## Fe2Pt5Ni3 (space group P4/mmm)
PBEsol results
wavenumber of the lowest-lying optical phonon at the Brillouin zone centre (negative if imaginary): 47.34 cm-1